DFT results

Crystal & Space group & Theory & Electronic permittivity by r2SCAN \\
\hline
Cd2Ge2As3P & C2 & r2SCAN & 13.26 \\